DFT results

clean (100) surface of copper, O atom (bonded to H, and to 4 Cu of the surface) of intact adsorbed OH, coverage = 0.99/nm2 | r2SCAN ΔSCF on r2SCAN+rVV10 geometries (remark: not checked against measurements) | work-function-corrected O 1s binding energy shift vs. O with 2 bonded H neighbours in H₂O vapour (Φ of the adsorbate-free surface added): -3.91 eV | initial-state O 1s binding energy shift (vs. O bound to 2 H in gaseous H₂O, work function of the adsorbate-free surface added): 1.22 eV | final-state (FS) term of the O 1s CLS (ref. O bound to 2 H in H₂O gas, adsorbate-free surface WF added): -5.13 eV
bixbyite In2O3 (Ia-3), Re on In's site, charge +4, on the In site with 6 O at 2.13 to 2.23 Å, atom: O with 1 Re at 1.83 Å and 3 In at 2.38 to 2.49 Å, 1.8 Å from the defect | PBEsol ΔSCF on r2SCAN geometries (remark: such values missed their lab check) | O 1s XPS chemical shift relative to the defect-free host: 2.50 eV
NH2 adsorbed on bare monoclinic ZrO2(001), coverage 0.93 per nm², intact | r2SCAN+rVV10 (remark: not checked against measurements; the surface is metastable, as it has a lower form) | E_ad (negative values indicate attraction to the surface): -1.65 eV
the aqueous conversion of [Bi(C2H5O7P2)(H2O)4] (roughly pentagonal bipyramidal, singlet, ligand bound by 1 alcohol O and 2 phosphoryl O, protonated at phosphoryl O ×2) to [Bi(C2H5O7P2)(H2O)3] (square pyramidal, singlet, ligand bound by 2 phosphoryl O, protonated at alcohol O and phosphoryl O), balanced by liquid water; ligand, in any protonation state: 1-hydroxyethane-1,1-diphosphonate | ωB97M-V/SMD//B3LYP-D4 with no outer waters (remark: not checked against measurements) | standard-state Gibbs free energy change (25 °C): 9.7 kJ mol⁻¹
amorphous HfO₂ with a surface OH density of 6.7 nm⁻², surface O atom (bonded to 3 Hf, and to Ti of the adsorbate; 2.7 Å below the adsorbate-free surface's top heavy atom) beside intact adsorbed Ti(OMe)4, coverage = 0.84/nm2 | HSE06 ΔSCF on r2SCAN+rVV10 geometries (remark: its lab check passed, but had no case like this; one small patch, and a learned potential made the glass; a bond of the surface opens) | O 1s core-level binding energy (CLBE, from the surface's pre-adsorption vacuum level, aligned to one measured peak): 535.29 eV | O 1s CLS relative to the substrate component: 0.94 eV
NH₂* → NH* + H* on D0₂₃-ZrAl₃(110), Al-terminated | RPBE//rev-vdW-DF2 (remark: not checked against measurements) | reaction energy E_rxn, non-interacting separate adsorbates: 0.36 eV
ZnTe (F-43m), Ge on Zn's site, net spin 0 μB at charge +2 and 1 μB at charge +1 | HSE06 + one-dimensional multiphonon theory (remark: other routes probably dominate; depends on where the coupling is taken; such values missed their lab check badly, and real capture can be far faster) | direct nonradiative multiphonon hole capture cross section at T = 300 K, initial charge state +1: 7e-20 cm² | direct nonradiative multiphonon hole capture cross section at T = 150 K, initial charge state +1: 8.3e-21 cm² | direct nonradiative multiphonon hole capture cross section at T = 450 K, initial charge state +1: 1.6e-19 cm² | hole capture coefficient C_p at 300 K by direct multiphonon capture, initial charge state +1: 9.5e-13 cm³/s | E_a of the hole-capture cross-section σ_p(T) around 300 K (initial charge state q = +1): 0.06 eV
elementary step CF₂* + * → CF* + F* on Ir(100) | harmonic transition-state theory on r2SCAN+rVV10//rev-vdW-DF2 (remark: the same calculation in rev-vdW-DF2 missed its lab check on barriers) | log₁₀ of the forward rate constant k_f (s⁻¹) at 200 °C: 8.6 | log₁₀ of the forward rate constant k_f (s⁻¹) at 300 °C: 9.4 | log₁₀ of the forward rate constant k_f (s⁻¹) at 400 °C: 9.9 | log10 of the backward rate constant in site⁻¹ s⁻¹ at 300 °C and unit coverages: 2.1
wurtzite GaN with Be on 8.33% of the cation sites and Sn on 8.33% of the cation sites, stress-free, one quasi-random Ga40Be4Sn4N48 cell, uniform polarization reversal through the layered hexagonal structure | HSE06 on r2SCAN+rVV10 geometries (remark: not checked against measurements) | transition-state energy for polarization switching, relative to the initial polar state: 424.3 meV per formula unit
α-cristobalite SiO₂(101) slab terminated by 2.4 OSiMe3 per nm² and 2.4 OH per nm², one impact of a neutral 25 eV Ar atom, incident along the normal, on a line that passes 1.79 Å from H 0.4 Å above the top and 1.19 Å from H 0.1 Å below the top, slab at 0 K | PBEsol on r2SCAN geometries (remark: not checked against measurements; a longer run might end differently; one trajectory, not a mean) | lasting change in total energy on going from the undisturbed target and free incident particle to the relaxed target plus any departed particles at rest: 0.28 eV
ZnSnO₃ glass, reaction Zn-O + NH3 → Zn-NH2 + H-O of one molecule with one Zn-O bond, one site chosen for a low-lying TS, bond length 1.92 Å, attacked Zn neighbors: 4 O, leaving O neighbors: 2 Zn + 1 Sn, angles to the bond: 123°, 125° | r2SCAN on r2SCAN+rVV10 geometries (remark: the same calculation in r2SCAN+rVV10 missed its lab check on reaction energies; a learned potential made the glass; other bonds change too; the search is unsure in glasses with a metal; the attacked bond doesn't fully break) | product-state energy with the free molecule plus empty glass as the zero of energy (negative = more stable): 1.10 eV
H₃PO₄-assisted hydrolysis of the Si–O bond in the SiGe cluster model SiH(GeH₃)₂-OH in aqueous solution, with 3 extra explicit water molecules and 1 M etchant, via an associative route | ωB97M-V/SMD//B3LYP-D4 (remark: this method missed its lab check; the change with temperature is unreliable) | overall free-energy barrier ΔG‡ (80 °C, largest climb from the reactants or any earlier minimum): 78.1 kJ mol⁻¹ | log10 k (Eyring, per bond, k in s⁻¹, 80 °C, 1 M etchant): 1.3 | overall free-energy barrier ΔG‡ (160 °C, largest climb from the reactants or any earlier minimum): 94.7 kJ mol⁻¹ | log10 k (Eyring, per bond, k in s⁻¹, 160 °C, 1 M etchant): 1.5
dissociation of adsorbed CCHCHCHC into adsorbed CHCHC and CHC on the (101) surface of θ-CuAl₂, Al/Cu-terminated | harmonic transition-state theory on optB88-vdW//rev-vdW-DF2 (remark: the same calculation in rev-vdW-DF2 missed its lab check on barriers; the barrier may be too low, as DFT didn't follow the whole path) | log₁₀ of the forward rate constant k_f (s⁻¹) at 200 °C: 1.1 | log₁₀ of the forward rate constant k_f (s⁻¹) at 300 °C: 3.3 | log₁₀ of the forward rate constant k_f (s⁻¹) at 400 °C: 4.9 | log10 of the backward rate constant in site⁻¹ s⁻¹ at 300 °C and unit coverages: 6.6
zirconium(IV) silicate (I4₁/amd, no. 141), Y atom occupying a Zr lattice site, charge +1, spin 1, about C1 symmetry, nucleus: O with 1 Si at 1.66 Å and 2 Zr at 2.22 to 2.29 Å, 6.87 Å from the atom with the most spin | PBEsol on HSE06 geometries | ¹⁷O isotropic hyperfine coupling constant: -14.4 MHz | ¹⁷O anisotropic HFCC A_aniso (A∥ = A_iso + 2A_aniso): -22.5 MHz | spin-up minus spin-down electron count in the atom's Voronoi cell: 0.285 electrons
(0001) face of bare rhenium, ordered monolayer of the amine C8H19N (R-NH2 → RNH2*, R = octyl) | rev-vdW-DF2 (remark: not checked against measurements; a small difference, which magnifies errors) | reaction energy ΔE_r per molecule inserted into the monolayer (from 3.81 to 4.36 molecules/nm², negative if downhill): -0.7 eV | reaction energy ΔE_r per molecule inserted into the monolayer (from 4.36 to 5.08 molecules/nm², negative if downhill): -1.2 eV
wurtzite aluminium nitride, vacancy–Hf complex (V(N)–Hf(Al)), charge -1, spin 1/2, about C1 symmetry, nucleus: Al with 4 N at 1.87 to 1.90 Å, 5.3 Å from the atom with the most spin | HSE06 | ²⁷Al quadrupolar coupling constant: -2.43 MHz | η: 0.84 | spin-up minus spin-down electron count in the atom's Voronoi cell: 0.010 electrons | net s-electron spin within the atom's projector augmented-wave sphere: 0.003 electrons | N_p↑ − N_p↓ in the atom's PAW sphere: 0.004 electrons | d contribution to the site's PAW-sphere spin magnetisation: 0.001 electrons